First-principles data

crystal; space group; functional; remark; mixing enthalpy with respect to F-43m CuI and F-43m AuI [meV atom⁻¹]
CuAuI2; P-4m2; LDA; doubtful: it includes the strain energy of another functional's geometry; 3.055